Computed values

r²SCAN gives BaRu2O6 (P-31m) a spin polarisation of a current along its best direction of 0.0 %, a largest altermagnetic splitting of 0.00 eV and a mean altermagnetic splitting of 0.000 eV.

r2SCAN+U predicts that Sr2YFe3O8 (P4/mmm) has a spin polarisation of a current along its best direction of 0.0 %, a largest altermagnetic splitting of 0.00 eV and a mean altermagnetic splitting of 0.000 eV.

r2SCAN+U gives trirutile Cr2TeO6 a spin polarisation of a current along its best direction of 0.0 %, a largest altermagnetic splitting of 0.00 eV, a mean altermagnetic splitting of 0.000 eV and a lead of the best altermagnetic order over the best other of -7.8 meV per magnetic atom.

r2SCAN+U gives Ti4O5 (I4/m) a spin polarisation of a current along its best direction of 0.0 %, a largest altermagnetic splitting of 0.00 eV, a mean altermagnetic splitting of 0.000 eV and a lead of the best altermagnetic order over the best other of -167.0 meV per magnetic atom.

r2SCAN+U predicts that Mg4Co2GeO8 (P4/nmm) has a spin polarisation of a current along its best direction of 0.0 %, a largest altermagnetic splitting of 0.00 eV, a mean altermagnetic splitting of 0.000 eV and a lead of the best altermagnetic order over the best other of -0.4 meV per magnetic atom.

r2SCAN+U predicts that 8H hexagonal perovskite Ba2CrTaO6 has a spin polarisation of a current along its best direction of 0.0 %, a largest altermagnetic splitting of 0.00 eV, a mean altermagnetic splitting of 0.000 eV and a lead of the best altermagnetic order over the best other of -6.0 meV per magnetic atom.

r2SCAN+rVV10 predicts that CsMn2AsPo (P4/mmm) has a spin polarisation of a current along its best direction of 0.0 %, a largest altermagnetic splitting of 0.00 eV, a mean altermagnetic splitting of 0.000 eV and a lead of the best altermagnetic order over the best other of -1.1 meV per magnetic atom.

r²SCAN gives Cd2MnS3 (Cm) a spin polarisation of a current along its best direction of 0.0 %, a largest altermagnetic splitting of 0.00 eV and a mean altermagnetic splitting of 0.000 eV.

r²SCAN predicts that SrCuVS3 (Cmcm) has a spin polarisation of a current along its best direction of 0.0 %, a largest altermagnetic splitting of 0.00 eV, a mean altermagnetic splitting of 0.000 eV and a lead of the best altermagnetic order over the best other of -17.9 meV per magnetic atom.

r2SCAN+U predicts that double perovskite Ca2FeMoO6 has a spin polarisation of a current along its best direction of 0.0 %, a largest altermagnetic splitting of 0.00 eV, a mean altermagnetic splitting of 0.000 eV and a lead of the best altermagnetic order over the best other of -7.3 meV per magnetic atom.

r2SCAN+rVV10 predicts that RbTaReO6 (Imma) has a spin polarisation of a current along its best direction of 0.0 %, a largest altermagnetic splitting of 0.00 eV and a mean altermagnetic splitting of 0.000 eV.

r²SCAN predicts that CuFeON(CN)5 (I4mm) has a spin polarisation of a current along its best direction of 0.0 %, a largest altermagnetic splitting of 0.00 eV and a mean altermagnetic splitting of 0.000 eV.

r2SCAN+rVV10 gives Cs2PbCuCl6 (I4/mmm) a spin polarisation of a current along its best direction of 0.0 %, a largest altermagnetic splitting of 0.00 eV and a mean altermagnetic splitting of 0.000 eV.

r²SCAN gives SrInCrO4 (Pnma) a spin polarisation of a current along its best direction of 0.0 %, a largest altermagnetic splitting of 0.00 eV, a mean altermagnetic splitting of 0.000 eV and a lead of the best altermagnetic order over the best other of 0.0 meV per magnetic atom.

r2SCAN+U predicts that NiTaO4 (P21/c) has a spin polarisation of a current along its best direction of 0.0 %, a largest altermagnetic splitting of 0.00 eV, a mean altermagnetic splitting of 0.000 eV and a lead of the best altermagnetic order over the best other of -70.8 meV per magnetic atom.

r²SCAN predicts that Cu3O4 (Pnnm) has a spin polarisation of a current along its best direction of 0.0 %, a largest altermagnetic splitting of 0.00 eV and a mean altermagnetic splitting of 0.000 eV.

r²SCAN predicts that NaCrH4 (P21) has a spin polarisation of a current along its best direction of 0.0 %, a largest altermagnetic splitting of 0.00 eV, a mean altermagnetic splitting of 0.000 eV and a lead of the best altermagnetic order over the best other of -211.5 meV per magnetic atom.

r²SCAN gives Co2Ga2Se2S3 (P-3m1) a spin polarisation of a current along its best direction of 0.0 %, a largest altermagnetic splitting of 0.00 eV and a mean altermagnetic splitting of 0.000 eV.

r²SCAN predicts that Mn2CoAsN (I4/mcm) has a spin polarisation of a current along its best direction of 36 %, a largest altermagnetic splitting of 0.76 eV, a mean altermagnetic splitting of 0.169 eV and a lead of the best altermagnetic order over the best other of 41.2 meV per magnetic atom.

r²SCAN predicts that Co2ReO6 (P42/mnm) has a spin polarisation of a current along its best direction of 0.0 %, a largest altermagnetic splitting of 0.00 eV and a mean altermagnetic splitting of 0.000 eV.

r²SCAN predicts that CuVO2 (P63/mmc) has a spin polarisation of a current along its best direction of 0.0 %, a largest altermagnetic splitting of 0.00 eV, a mean altermagnetic splitting of 0.000 eV and a lead of the best altermagnetic order over the best other of -51.2 meV per magnetic atom.

r²SCAN predicts that RuO2F (C2/c) has a spin polarisation of a current along its best direction of 0.0 %, a largest altermagnetic splitting of 0.00 eV, a mean altermagnetic splitting of 0.000 eV and a lead of the best altermagnetic order over the best other of -1.5 meV per magnetic atom.

r2SCAN+rVV10 predicts that Mn(SeO3)2 (manganese(IV) selenite) (P21/c) has a spin polarisation of a current along its best direction of 0.0 %, a largest altermagnetic splitting of 0.00 eV, a mean altermagnetic splitting of 0.000 eV and a lead of the best altermagnetic order over the best other of -5.1 meV per magnetic atom.

r2SCAN+U predicts that MnCrF4 (I41md) has a spin polarisation of a current along its best direction of 0.0 %, a largest altermagnetic splitting of 0.00 eV, a mean altermagnetic splitting of 0.000 eV and a lead of the best altermagnetic order over the best other of -5.4 meV per magnetic atom.

r2SCAN+U predicts that Cu2MnF6 (P21/c) has a spin polarisation of a current along its best direction of 0.0 %, a largest altermagnetic splitting of 0.00 eV, a mean altermagnetic splitting of 0.000 eV and a lead of the best altermagnetic order over the best other of -0.4 meV per magnetic atom.

r2SCAN+U gives TiF3 (titanium(III) fluoride) (I41/a) a spin polarisation of a current along its best direction of 0.0 %, a largest altermagnetic splitting of 0.00 eV, a mean altermagnetic splitting of 0.000 eV and a lead of the best altermagnetic order over the best other of -5.6 meV per magnetic atom.

r2SCAN+U gives α-NaMnO2 (C2/m) a spin polarisation of a current along its best direction of 0.0 %, a largest altermagnetic splitting of 0.00 eV and a mean altermagnetic splitting of 0.000 eV.

r²SCAN gives CaFeN2 (I-42d) a spin polarisation of a current along its best direction of 0.0 %, a largest altermagnetic splitting of 0.22 eV, a mean altermagnetic splitting of 0.039 eV and a lead of the best altermagnetic order over the best other of 194.8 meV per magnetic atom.

r2SCAN+U predicts that BaNdFe2O5 (P4/mmm) has a spin polarisation of a current along its best direction of 0.0 %, a largest altermagnetic splitting of 0.00 eV and a mean altermagnetic splitting of 0.000 eV.

r²SCAN gives NaMn2SbO6 (C2/m) a spin polarisation of a current along its best direction of 0.0 %, a largest altermagnetic splitting of 0.00 eV and a mean altermagnetic splitting of 0.000 eV.

r²SCAN predicts that Co2InSe4 (P-42m) has a spin polarisation of a current along its best direction of 0.0 %, a largest altermagnetic splitting of 0.00 eV, a mean altermagnetic splitting of 0.000 eV and a lead of the best altermagnetic order over the best other of -5.1 meV per magnetic atom.

r²SCAN gives LiCuMnSe2 (P21/m) a spin polarisation of a current along its best direction of 0.0 %, a largest altermagnetic splitting of 0.00 eV and a mean altermagnetic splitting of 0.000 eV.